Calculated properties

According to ωB97M-V//ωB97X-D3(BJ), the gas-phase dissociative electron attachment e⁻ + BMe2(OPh) → BMe(OPh) + CH3⁻ (remark: not checked against measurements) has a thermodynamic threshold energy at 0 K of 4.48 eV.
According to PBEsol ΔSCF on r2SCAN+rVV10 geometries, a C atom (bonded to H and 2 C, and to Al of the surface) of intact adsorbed phenol on bare RuAl (110) substrate (surface coverage 1.00 nm⁻²) (remark: not checked against measurements) has a core-level C 1s binding-energy shift (relative to C bonded to H and 2 C in gaseous phenol, a mean over 2 such atoms, after adding the adsorbate-free surface's work function) of -1.13 eV.
At the DFT (r2SCAN) level, interstitial hydrogen near the interface of amorphous Al$_{2}$O$_{3}$ on ($\bar{2}$01) β-Ga$_{2}$O$_{3}$ (z = 4.2 Å into a-Al$_{2}$O$_{3}$ (z = 0 at interface 2), nearest bonded atoms 1 O at q = +1 and 2 Al at q = -1) (remark: one site in one model; shallow levels aren't counted) shows a stable charge across the gap of β-Ga2O3 of 1 e.
At the harmonic transition-state theory on rev-vdW-DF2 level, AlH(CH$_{3}$)$_{2}$* → Al(CH$_{3}$)$_{2}$* + H*, Al/Ni-terminated NiAl(110), 1.2 iPr-amd nm⁻² precoverage (1.64 nm² cell, iPr-amd: N,N'-diisopropylacetamidinate) (remark: this method missed its lab check on clean surfaces' barriers) shows a log10 k$_{fwd}$ (s⁻¹) at 200 °C of 12.6, a log10 k$_{fwd}$ (s⁻¹) at 300 °C of 12.7, a log10 k$_{fwd}$ (s⁻¹) at 400 °C of 12.8, a log10 of the reverse rate constant in s⁻¹ at 300 °C, per site at unit coverages of 11.0 and a log₁₀ of the reaction probability per gas-surface collision at 300 °C, without blocking by the layer of 0.0.
At the HSE06-D3(BJ)//r2SCAN+rVV10 level, the etch step *OH + *OH → *O + H2O(g) (H2O forming from OH and a neighbouring OH; once the site has reacted with 2 HBr) on rutile-structured SnO$_{2}$ (110) surface without adsorbates (computational cell spanning 1.29 nm² in the surface plane) (remark: not checked against measurements; a higher saddle may lie on the way; includes a rearrangement after desorption; sensitive to the slab's thickness; the initial surface may have a lower form) shows an overall activation energy (maximum energy rise from any state to any later state, desorption included) of 2.45 eV.
At the r2SCAN+rVV10 level, a surface O atom (bonded to Zn, and to In of the adsorbate; 0.7 Å above the adsorbate-free surface's top heavy atom) beside the adsorbed product of the step O-H* + In(NMe2)3 → O-In(NMe2)2* + HNMe2 on (0001) face of wurtzite-structure ZnO after hydroxylation, carrying 5.6 OH bridges per nm² (surface coverage 0.92 nm⁻²) (remark: the slab has an unscreened polarization field; the product may have lower forms) shows a length of the O–Zn bond of 1.87 Å and an O–In bond length to the adsorbate of 1.98 Å.
At the LAK on r2SCAN geometries level, an O atom (bonded to 2 Ga and 2 Zn; to 2 Ga and 1 Zn without the defect; 3.75 Å from the defect) at interstitial H (charge -1; as H on metal; nearest metals Ga at 1.5 Å, Zn at 2.1 Å, Ga at 2.7 Å, Zn at 2.9 Å and Ga at 3.1 Å) in amorphous GaZnO_x (Ga/Zn = 1/1) (remark: such values missed their lab check; a learned potential made the glass; usually not the lowest form at this charge; includes a lasting rearrangement of the glass) shows a ¹⁷O QCC (C_Q) of 2.87 MHz.
At the r2SCAN+rVV10//rev-vdW-DF2 level, the reaction SiH3CH3* → SiH2CH3* + H* on Si-terminated MnP-type RhSi(011) (axes b < a < c) precovered with 4.4 CH2CHCH2 per nm² (1.58 nm² of surface per periodic cell) (remark: the same calculation in rev-vdW-DF2 missed its lab check on clean surfaces' barriers; the barrier may be too high, as the path starts above the reactants' lowest state; the saddle is mainly another motion than the bond's breaking) shows a forward activation barrier from the adsorbed reactant of 0.61 eV, an activation barrier for the back reaction starting from separately adsorbed products of 1.31 eV and a transition-state energy referenced to the vapour-phase reactant of 0.30 eV.
At the HSE06 on r2SCAN+rVV10 geometries level, polar orthorhombic ZrO$_{2}$ (space group 29) with cation-site In at 6.25% and compensating O vacancies on 1.56% of the O sublattice ((001) layer under equibiaxial strain of -2%, one Zr$_{30}$In$_{2}$O$_{63}$ special quasi-random cell, domain-wall-free polarization reversal through the tetragonal phase) shows a calculated electronic band gap (at the transition state) of 5.01 eV.
At the HSE06-D3(BJ)//r2SCAN+rVV10 level, the ligand transfer F* + SiCl3(CH3) → Cl* + SiFCl2(CH3), which hands Cl to the added Zr atom (originally bonded to 6 F) on β-ZrF$_{4}$(100) slab with one ZrF$_{4}$ unit added (simulation cell with a 1.54 nm² cross-section parallel to the surface) (remark: r2SCAN+rVV10 missed its lab check on barriers) shows an activation energy from the adsorbed state of 0.71 eV, a saddle-point energy relative to the separated reactants of 0.11 eV, a reverse activation barrier relative to the adsorbed products of 0.91 eV and an overall energy barrier, desorption included (largest energy rise from any state to any later state) of 0.74 eV.
At the r2SCAN+rVV10//rev-vdW-DF2 level, the overall Ni(s) deposition reaction from NiCl$_{2}$(g) and SiH$_{4}$(g), releasing SiCl$_{2}$(g) and 2 H$_{2}$(g) (remark: this method missed its lab check, putting depositions too far uphill) shows a ΔE$_{el}$ for the reaction of -0.99 eV, a reaction free energy at 200 °C with each gas at 1 bar of -1.53 eV, a reaction free energy at 300 °C with each gas at 1 bar of -1.62 eV and a reaction free energy at 400 °C with each gas at 1 bar of -1.72 eV.
According to binary-encounter-Bethe (BEB) theory on G0W0 levels//ωB97X-D3(BJ), gaseous Rh(CO)(PMe3) (name: carbonyl(trimethylphosphine)rhodium) (remark: not checked against measurements) has a maximum total electron-impact ionization cross section of 24.6 Å² and an incident electron energy at maximum ionization cross section of 72 eV.
According to r2SCAN on HSE06 geometries, the (Ca$_{Zr}$ + C$_{O}$) complex in baddeleyite (zirconia) (charge -1, spin 1/2, on the O site with 3 Zr at a mean 2.09 Å, about C1 symmetry, nucleus: Zr with 7 O at 2.05 to 2.27 Å, 3.13 Å from the atom with the most spin) has a quadrupolar coupling constant of ⁹¹Zr of -23.6 MHz and a Voronoi atomic spin population ρ of 0.013 electrons.
At the r2SCAN+rVV10 level, a slab model of the orthorhombic Pca21 HfO$_{2}$ (100) surface (free-standing, 6 cation layers) (2 Y_Hf (top cation layer) + 1 V_O per 1×2 cell, cell area 51 Å², clean slab, polar axis ∥ [001]) (remark: not checked against measurements; the doped film is only metastable) shows a mean change on doping in the bond vectors of cation layer 1, counted from the face near the dopants of 0.84 Å, a mean change on doping in the bond vectors of cation layer 2, counted from the face near the dopants of 0.36 Å, a mean change on doping in the bond vectors of cation layer 3, counted from the face near the dopants of 0.14 Å, a mean change on doping in the bond vectors of cation layer 4, counted from the face near the dopants of 0.04 Å, a mean change on doping in the bond vectors of cation layer 5, counted from the face near the dopants of 0.03 Å and a mean change on doping in the bond vectors of cation layer 6, counted from the face near the dopants of 0.02 Å.
At the r2SCAN ΔSCF on r2SCAN+rVV10 geometries level, a surface O atom (bonded to Si, and to Fe of the adsorbate; 0.4 Å below the adsorbate-free surface's top heavy atom) beside the adsorbed product of the step O-Fe(C5H5)* + H2S → O-Fe(SH)* + CpH (earlier: FeCp2 binds at O-H and loses Cp as CpH) on hydroxylated α-cristobalite SiO$_{2}$(101) (single silanols, 4.9 OH/nm²) (surface coverage 0.61 nm⁻²) (remark: its lab check passed, but had no case like this; the product may have lower forms) shows a binding energy E$_{b}$ of the oxygen 1s level with respect to the vacuum level of the surface without adsorbates (calibrated to one measured line) of 536.58 eV, an O 1s CLS relative to the substrate component of -1.40 eV, a ΔBE_initial(O 1s) vs. substrate peak of -0.77 eV and a final-state component of the O 1s CLS (referenced to the substrate line) of -0.63 eV.
According to PBEsol on r2SCAN geometries, an extra Y atom in amorphous TaB2 (relaxed from the largest voids, mean over sites) (remark: the same calculation in r2SCAN missed its lab check; a learned potential made the glass; single hops understate the barrier to diffusion) has a lowest barrier for a single hop of 3.72 eV and a dissolution energy at the saddle point of the lowest-barrier hop, relative to bulk Y of 4.20 eV.
At the r2SCAN+rVV10 level, the band of the scissor of BH2 bonded to Si (one mode per cell) at the reacting site after the step BH3(g) → BH2* + H* (at an adatom and the nearest rest atom (bare Si and bare Si)) on clean Si(111)-2×2 with adatoms (cell covering 1.5 square nanometres) (remark: not checked against measurements; the product may have lower forms) shows an IR intensity per cell from the dynamic dipole normal to the surface of 5.3 km/mol.
At the DFT (r2SCAN) level, an O atom (bonded to 1 In and 3 Zn; 2.62 Å from the defect) at an O vacancy with one H 2.1 Å away (charge -1; as H on metal; the missing O was bonded to 2 In and 2 Zn; the metals nearest to the vacant site are Zn at 1.7 Å, In at 2.0 Å, Zn at 2.3 Å, In at 2.6 Å and Zn at 2.6 Å) in amorphous InZnO_x (In/Zn = 1/3) (remark: such values missed their lab check; a learned potential made the glass; it may ionize in a larger cell; metals trap two of the electrons, and in HSE06 such forms are almost never as stable as charge +1) shows a ¹⁷O QCC (C_Q) of -1.43 MHz and a quadrupolar asymmetry parameter η$_{Q}$ of 0.47.
At the DFT (r2SCAN) level, a Zn atom (with a share of the trapped electrons; neighbours O at 2.02, 2.06 and 2.10 Å; nearest metal Ga at 2.71 Å; 1.48 Å from the defect) at an O vacancy (charge 0; the missing O was bonded to 2 In, 1 Ga and 1 Zn; nearest metals Zn at 1.5 Å, Ga at 1.7 Å, In at 2.2 Å, In at 2.7 Å and In at 3.2 Å) in amorphous 3:2:1 indium-gallium-zinc oxide (remark: a learned potential made the glass) shows an increase in s-electron count within the atomic sphere relative to the same atom without the defect of 0.06.
According to r2SCAN+rVV10//rev-vdW-DF2, the reaction Rh(MeCp)(chd)* → Rh(MeCp)* + chd* on Rh(111) precovered with 7.6 CO per nm² (1.57 nm² cell, chd: 1,3-cyclohexadiene) (remark: the same calculation in rev-vdW-DF2 missed its lab check on clean surfaces' barriers; the barrier may be too high, as the path starts above the reactants' lowest state; the slab's lower magnetic state isn't used; the clean surface's value is doubtful) has a change in transition-state energy from the clean surface, with both energies relative to the gas of -0.68 eV.
At the DFT (r2SCAN) level, a Ga atom (bonded to 4 O; 3.35 Å from the defect) at an O vacancy with one H 4.0 Å away (charge -1; as H on metal; the missing O was bonded to 1 Ga and 2 Zn; the metals nearest to the vacant site are Zn at 1.4 Å, Zn at 1.7 Å, Ga at 2.1 Å, Ga at 3.1 Å and Zn at 3.2 Å) in amorphous GaZnO_x (Ga/Zn = 1/2) (remark: not checked against measurements; a learned potential made the glass; metals trap two of the electrons, and in HSE06 such forms are almost never as stable as charge +1; without the cell's charged background, about 0.2 eV higher per unit of positive charge; with the core hole its sign may differ) shows an initial-state Ga 1s core-level shift (CLS) from the mean Ga binding energy in the defect-free film of 0.33 eV and an initial-state contribution to the Ga 1s binding energy shift, referenced to the same atom with no defect present of 0.04 eV.
At the DFT (PBEsol) level, N diffusion along the coincidence interface of Rh(111) with TiN(001) (matched at 16:11 surface cells, rotated by 4.3°, TiN strained by 2.4% and -0.8%) (remark: the same calculation in r2SCAN missed its lab check; an idealized interface) shows an energy of the segregated solute minus that at its most stable site in bulk Rh of -1.11 eV.
At the optB88-vdW//rev-vdW-DF2 level, the reaction Si3H8* → SiH3SiHSiH3* + H* on Ni/Si-terminated NiSi(111) precovered with 8.6 CO per nm² (1.16 nm² cell) (remark: the same calculation in rev-vdW-DF2 missed its lab check on clean surfaces' barriers; the surface itself rearranges; the barrier may be too high, as the path starts above the reactants' lowest state; the layer rearranges into a higher form than its reference, and a lower one may exist) shows a forward activation barrier from the adsorbed reactant of 1.85 eV.
According to HSE06+D3(BJ)//r2SCAN+rVV10, a single Fe adatom on a free monolayer of MoS2, with one top S in 16 missing (no chemical reaction with the support) (remark: the same calculation in r2SCAN+rVV10 missed its lab check) has a binding energy relative to the free atom (positive = bound) of 3.60 eV.